First-principles data

Ba1 F6 Hf1 (Cmme, #67), hole carriers by HSE06 + spin-orbit coupling => Seebeck coefficient at 900 K and a carrier concentration of 1e+18 cm⁻³ 841 μV/K, Seebeck coefficient at 900 K and a carrier concentration of 1e+19 cm⁻³ 643 μV/K, Seebeck coefficient at 900 K and a carrier concentration of 1e+20 cm⁻³ 445 μV/K, Seebeck coefficient at 900 K and a carrier concentration of 1e+21 cm⁻³ 251 μV/K
epsilon-TaN (P-62m, #189), electrons in the conduction band by r2SCAN + spin-orbit coupling (remark: The undoped crystal's own electrons and holes change the coefficient by 10 μV/K or more up to 10²⁰ per cm³ at 300 K, up to 10²¹ at 600 K and up to 10²¹ at 900 K, and the second set's often at heavier doping and lower temperature too. Those values hang on the overlap, and on giving electrons and holes the same relaxation time. r2SCAN can close a real gap. HSE06 gives these bands no gap) => Seebeck coefficient at 900 K and a carrier concentration of 1e+18 cm⁻³ -3 μV/K, Seebeck coefficient at 900 K and a carrier concentration of 1e+19 cm⁻³ -3 μV/K, Seebeck coefficient at 900 K and a carrier concentration of 1e+20 cm⁻³ -4 μV/K, Seebeck coefficient at 900 K and a carrier concentration of 1e+21 cm⁻³ -7 μV/K
rock salt ScP, electrons in the conduction band by r2SCAN + spin-orbit coupling (remark: The undoped crystal's own electrons and holes change the coefficient by 10 μV/K or more up to 10²¹ per cm³ at 300 K, up to 10²¹ at 600 K and up to 10²¹ at 900 K, and the second set's often at heavier doping and lower temperature too. Those values hang on the overlap, and on giving electrons and holes the same relaxation time. r2SCAN can close a real gap. HSE06 gives these bands no gap) => Seebeck coefficient at 900 K and a carrier concentration of 1e+18 cm⁻³ -11 μV/K, Seebeck coefficient at 900 K and a carrier concentration of 1e+19 cm⁻³ -12 μV/K, Seebeck coefficient at 900 K and a carrier concentration of 1e+20 cm⁻³ -12 μV/K, Seebeck coefficient at 900 K and a carrier concentration of 1e+21 cm⁻³ -19 μV/K
Li2 O2 (C2/m, #12), electrons in the conduction band by HSE06 + spin-orbit coupling => Seebeck coefficient at 900 K and a carrier concentration of 1e+18 cm⁻³ -707 μV/K, Seebeck coefficient at 900 K and a carrier concentration of 1e+19 cm⁻³ -509 μV/K, Seebeck coefficient at 900 K and a carrier concentration of 1e+20 cm⁻³ -312 μV/K, Seebeck coefficient at 900 K and a carrier concentration of 1e+21 cm⁻³ -131 μV/K
Cu2CdGeTe3Se (Cm), holes by HSE06 + spin-orbit coupling => Seebeck coefficient at 900 K and a carrier concentration of 1e+18 cm⁻³ 43 μV/K, Seebeck coefficient at 900 K and a carrier concentration of 1e+19 cm⁻³ 371 μV/K, Seebeck coefficient at 900 K and a carrier concentration of 1e+20 cm⁻³ 222 μV/K, Seebeck coefficient at 900 K and a carrier concentration of 1e+21 cm⁻³ 95 μV/K
C4H18Cl6Hg3N2O2S2 (P-1, #2), electrons in the conduction band by r2SCAN + spin-orbit coupling => Seebeck coefficient at 900 K and a carrier concentration of 1e+18 cm⁻³ -660 μV/K, Seebeck coefficient at 900 K and a carrier concentration of 1e+19 cm⁻³ -462 μV/K, Seebeck coefficient at 900 K and a carrier concentration of 1e+20 cm⁻³ -265 μV/K, Seebeck coefficient at 900 K and a carrier concentration of 1e+21 cm⁻³ -71 μV/K
KCaBe2(BO3)2F (P-31c), electrons by HSE06 + spin-orbit coupling => Seebeck coefficient at 900 K and a carrier concentration of 1e+18 cm⁻³ -568 μV/K, Seebeck coefficient at 900 K and a carrier concentration of 1e+19 cm⁻³ -371 μV/K, Seebeck coefficient at 900 K and a carrier concentration of 1e+20 cm⁻³ -185 μV/K
O5 Sr1 Ti2 (Cmcm, #63), electrons in the conduction band by r2SCAN + spin-orbit coupling => Seebeck coefficient at 900 K and a carrier concentration of 1e+18 cm⁻³ -786 μV/K, Seebeck coefficient at 900 K and a carrier concentration of 1e+19 cm⁻³ -588 μV/K, Seebeck coefficient at 900 K and a carrier concentration of 1e+20 cm⁻³ -390 μV/K, Seebeck coefficient at 900 K and a carrier concentration of 1e+21 cm⁻³ -199 μV/K
AgB4O6F (C2), electrons by HSE06 + spin-orbit coupling => Seebeck coefficient at 900 K and a carrier concentration of 1e+18 cm⁻³ -588 μV/K, Seebeck coefficient at 900 K and a carrier concentration of 1e+19 cm⁻³ -391 μV/K, Seebeck coefficient at 900 K and a carrier concentration of 1e+20 cm⁻³ -202 μV/K, Seebeck coefficient at 900 K and a carrier concentration of 1e+21 cm⁻³ -59 μV/K
InAlS3 (Cmc21), electrons by HSE06 + spin-orbit coupling => Seebeck coefficient at 900 K and a carrier concentration of 1e+18 cm⁻³ -577 μV/K, Seebeck coefficient at 900 K and a carrier concentration of 1e+19 cm⁻³ -383 μV/K, Seebeck coefficient at 900 K and a carrier concentration of 1e+20 cm⁻³ -222 μV/K, Seebeck coefficient at 900 K and a carrier concentration of 1e+21 cm⁻³ -132 μV/K
orthorhombic SiAs2, hole carriers by HSE06 + spin-orbit coupling => Seebeck coefficient at 900 K and a carrier concentration of 1e+18 cm⁻³ 623 μV/K, Seebeck coefficient at 900 K and a carrier concentration of 1e+19 cm⁻³ 426 μV/K, Seebeck coefficient at 900 K and a carrier concentration of 1e+20 cm⁻³ 240 μV/K, Seebeck coefficient at 900 K and a carrier concentration of 1e+21 cm⁻³ 87 μV/K
Cl6 Pb2 Pd1 (P2_1/c, #14), electrons in the conduction band by r2SCAN + spin-orbit coupling (remark: The undoped crystal's own electrons and holes change the coefficient by 10 μV/K or more up to 10¹⁸ per cm³ at 900 K, and the second set's often at heavier doping and lower temperature too. Those values hang on the gap, and on giving electrons and holes the same relaxation time. r2SCAN usually makes a gap too narrow. HSE06 gives these bands a gap of 2.83 eV; The electrons are so heavy that they may hop rather than move in bands, which the calculation assumes) => Seebeck coefficient at 900 K and a carrier concentration of 1e+18 cm⁻³ -748 μV/K, Seebeck coefficient at 900 K and a carrier concentration of 1e+19 cm⁻³ -579 μV/K, Seebeck coefficient at 900 K and a carrier concentration of 1e+20 cm⁻³ -380 μV/K, Seebeck coefficient at 900 K and a carrier concentration of 1e+21 cm⁻³ -174 μV/K
Cu2 In2 S5 Zn1 (Cm, #8), hole carriers by r2SCAN + spin-orbit coupling (remark: The undoped crystal's own electrons and holes change the coefficient by 10 μV/K or more up to 10¹⁹ per cm³ at 600 K and up to 10²⁰ at 900 K, and the second set's often at heavier doping and lower temperature too. Those values, of which some even have their sign reversed, hang on the gap, and on giving electrons and holes the same relaxation time. r2SCAN usually makes a gap too narrow. HSE06 gives these bands a gap of 1.17 eV) => Seebeck coefficient at 900 K and a carrier concentration of 1e+18 cm⁻³ -130 μV/K, Seebeck coefficient at 900 K and a carrier concentration of 1e+19 cm⁻³ 25 μV/K, Seebeck coefficient at 900 K and a carrier concentration of 1e+20 cm⁻³ 245 μV/K, Seebeck coefficient at 900 K and a carrier concentration of 1e+21 cm⁻³ 109 μV/K
Ba1 O6 P2 (P2_12_12_1, #19), electrons in the conduction band by HSE06 + spin-orbit coupling => Seebeck coefficient at 900 K and a carrier concentration of 1e+18 cm⁻³ -542 μV/K, Seebeck coefficient at 900 K and a carrier concentration of 1e+19 cm⁻³ -346 μV/K, Seebeck coefficient at 900 K and a carrier concentration of 1e+20 cm⁻³ -162 μV/K
Ba2 C4 N4 O4 (P-1, #2), hole carriers by r2SCAN + spin-orbit coupling (remark: The holes are so heavy that they may hop rather than move in bands, which the calculation assumes) => Seebeck coefficient at 900 K and a carrier concentration of 1e+18 cm⁻³ 835 μV/K, Seebeck coefficient at 900 K and a carrier concentration of 1e+19 cm⁻³ 637 μV/K, Seebeck coefficient at 900 K and a carrier concentration of 1e+20 cm⁻³ 439 μV/K, Seebeck coefficient at 900 K and a carrier concentration of 1e+21 cm⁻³ 241 μV/K
Al1 Ga2 In1 O6 (C2/c, #15), electrons in the conduction band by HSE06 + spin-orbit coupling => Seebeck coefficient at 900 K and a carrier concentration of 1e+18 cm⁻³ -482 μV/K, Seebeck coefficient at 900 K and a carrier concentration of 1e+19 cm⁻³ -287 μV/K, Seebeck coefficient at 900 K and a carrier concentration of 1e+20 cm⁻³ -117 μV/K
Ag1 Ga1 O8 S2 (C2/m, #12), electrons in the conduction band by HSE06 + spin-orbit coupling => Seebeck coefficient at 900 K and a carrier concentration of 1e+18 cm⁻³ -544 μV/K, Seebeck coefficient at 900 K and a carrier concentration of 1e+19 cm⁻³ -347 μV/K, Seebeck coefficient at 900 K and a carrier concentration of 1e+20 cm⁻³ -164 μV/K
C4H6ClLiO6 (P-1), electrons by r2SCAN + spin-orbit coupling (remark: The electrons are so heavy that they may hop rather than move in bands, which the calculation assumes) => Seebeck coefficient at 900 K and a carrier concentration of 1e+18 cm⁻³ -792 μV/K, Seebeck coefficient at 900 K and a carrier concentration of 1e+19 cm⁻³ -593 μV/K, Seebeck coefficient at 900 K and a carrier concentration of 1e+20 cm⁻³ -394 μV/K, Seebeck coefficient at 900 K and a carrier concentration of 1e+21 cm⁻³ -191 μV/K
Cu3 S3 Se1 V1 (R3m, #160), electrons in the conduction band by HSE06 + spin-orbit coupling => Seebeck coefficient at 900 K and a carrier concentration of 1e+18 cm⁻³ -824 μV/K, Seebeck coefficient at 900 K and a carrier concentration of 1e+19 cm⁻³ -626 μV/K, Seebeck coefficient at 900 K and a carrier concentration of 1e+20 cm⁻³ -428 μV/K, Seebeck coefficient at 900 K and a carrier concentration of 1e+21 cm⁻³ -234 μV/K
vacancy-ordered double perovskite Cs2SnCl6, electrons in the conduction band by HSE06 + spin-orbit coupling => Seebeck coefficient at 900 K and a carrier concentration of 1e+18 cm⁻³ -558 μV/K, Seebeck coefficient at 900 K and a carrier concentration of 1e+19 cm⁻³ -361 μV/K, Seebeck coefficient at 900 K and a carrier concentration of 1e+20 cm⁻³ -176 μV/K
Ag3 O4 P1 (Pmn2_1, #31), hole carriers by HSE06 + spin-orbit coupling => Seebeck coefficient at 900 K and a carrier concentration of 1e+18 cm⁻³ 846 μV/K, Seebeck coefficient at 900 K and a carrier concentration of 1e+19 cm⁻³ 647 μV/K, Seebeck coefficient at 900 K and a carrier concentration of 1e+20 cm⁻³ 449 μV/K, Seebeck coefficient at 900 K and a carrier concentration of 1e+21 cm⁻³ 251 μV/K
Cu3VO4 (I-42m), electrons by HSE06 + spin-orbit coupling => Seebeck coefficient at 900 K and a carrier concentration of 1e+18 cm⁻³ -711 μV/K, Seebeck coefficient at 900 K and a carrier concentration of 1e+19 cm⁻³ -514 μV/K, Seebeck coefficient at 900 K and a carrier concentration of 1e+20 cm⁻³ -326 μV/K, Seebeck coefficient at 900 K and a carrier concentration of 1e+21 cm⁻³ -179 μV/K
C (R-3m, #166), electrons in the conduction band by HSE06 + spin-orbit coupling => Seebeck coefficient at 900 K and a carrier concentration of 1e+18 cm⁻³ -3 μV/K, Seebeck coefficient at 900 K and a carrier concentration of 1e+19 cm⁻³ -8 μV/K, Seebeck coefficient at 900 K and a carrier concentration of 1e+20 cm⁻³ -46 μV/K
Cd1 Hg1 S2 (Pna2_1, #33), electrons in the conduction band by HSE06 + spin-orbit coupling => Seebeck coefficient at 900 K and a carrier concentration of 1e+18 cm⁻³ -378 μV/K, Seebeck coefficient at 900 K and a carrier concentration of 1e+19 cm⁻³ -193 μV/K, Seebeck coefficient at 900 K and a carrier concentration of 1e+20 cm⁻³ -68 μV/K
Cd3BeTe4 (P-43m), holes by r2SCAN + spin-orbit coupling => Seebeck coefficient at 900 K and a carrier concentration of 1e+18 cm⁻³ 660 μV/K, Seebeck coefficient at 900 K and a carrier concentration of 1e+19 cm⁻³ 462 μV/K, Seebeck coefficient at 900 K and a carrier concentration of 1e+20 cm⁻³ 268 μV/K, Seebeck coefficient at 900 K and a carrier concentration of 1e+21 cm⁻³ 108 μV/K
Hf1 Mg2 N4 Zr1 (P2/m, #10), electrons in the conduction band by r2SCAN + spin-orbit coupling => Seebeck coefficient at 900 K and a carrier concentration of 1e+18 cm⁻³ -639 μV/K, Seebeck coefficient at 900 K and a carrier concentration of 1e+19 cm⁻³ -441 μV/K, Seebeck coefficient at 900 K and a carrier concentration of 1e+20 cm⁻³ -249 μV/K, Seebeck coefficient at 900 K and a carrier concentration of 1e+21 cm⁻³ -92 μV/K
LiGeNbO5 (Pnma), electrons by r2SCAN + spin-orbit coupling => Seebeck coefficient at 900 K and a carrier concentration of 1e+18 cm⁻³ -825 μV/K, Seebeck coefficient at 900 K and a carrier concentration of 1e+19 cm⁻³ -626 μV/K, Seebeck coefficient at 900 K and a carrier concentration of 1e+20 cm⁻³ -428 μV/K, Seebeck coefficient at 900 K and a carrier concentration of 1e+21 cm⁻³ -234 μV/K
Ga2 Ta3 (P4/mbm, #127), hole carriers by r2SCAN + spin-orbit coupling (remark: The undoped crystal's own electrons and holes change the coefficient by 10 μV/K or more up to 10²¹ per cm³ at 300 K, up to 10²¹ at 600 K and up to 10²¹ at 900 K, and the second set's often at heavier doping and lower temperature too. Those values hang on the overlap, and on giving electrons and holes the same relaxation time. HSE06 gives these bands no gap) => Seebeck coefficient at 900 K and a carrier concentration of 1e+18 cm⁻³ 24 μV/K, Seebeck coefficient at 900 K and a carrier concentration of 1e+19 cm⁻³ 24 μV/K, Seebeck coefficient at 900 K and a carrier concentration of 1e+20 cm⁻³ 24 μV/K, Seebeck coefficient at 900 K and a carrier concentration of 1e+21 cm⁻³ 22 μV/K
Hf2 O6 Ti1 (P4_2/mnm, #136), hole carriers by r2SCAN + spin-orbit coupling => Seebeck coefficient at 900 K and a carrier concentration of 1e+18 cm⁻³ 728 μV/K, Seebeck coefficient at 900 K and a carrier concentration of 1e+19 cm⁻³ 530 μV/K, Seebeck coefficient at 900 K and a carrier concentration of 1e+20 cm⁻³ 334 μV/K, Seebeck coefficient at 900 K and a carrier concentration of 1e+21 cm⁻³ 153 μV/K
Ba2 Mg1 O6 Se1 (Fm-3m, #225), electrons in the conduction band by HSE06 + spin-orbit coupling => Seebeck coefficient at 900 K and a carrier concentration of 1e+18 cm⁻³ -501 μV/K, Seebeck coefficient at 900 K and a carrier concentration of 1e+19 cm⁻³ -306 μV/K, Seebeck coefficient at 900 K and a carrier concentration of 1e+20 cm⁻³ -131 μV/K
Ga1 In3 O6 (R-3, #148), electrons in the conduction band by HSE06 + spin-orbit coupling => Seebeck coefficient at 900 K and a carrier concentration of 1e+18 cm⁻³ -448 μV/K, Seebeck coefficient at 900 K and a carrier concentration of 1e+19 cm⁻³ -255 μV/K, Seebeck coefficient at 900 K and a carrier concentration of 1e+20 cm⁻³ -95 μV/K
Ca3 P2 (C2/m, #12), hole carriers by HSE06 + spin-orbit coupling => Seebeck coefficient at 900 K and a carrier concentration of 1e+18 cm⁻³ 730 μV/K, Seebeck coefficient at 900 K and a carrier concentration of 1e+19 cm⁻³ 531 μV/K, Seebeck coefficient at 900 K and a carrier concentration of 1e+20 cm⁻³ 334 μV/K, Seebeck coefficient at 900 K and a carrier concentration of 1e+21 cm⁻³ 148 μV/K